Ag3C3N3STe2 (Cm) by PBEsol+D3(BJ) (remark: doubtful: it includes the strain energy of another functional's geometry) -> mixing energy relative to AgCNS and AgCNTe in the R3m structure 3.275 meV per atom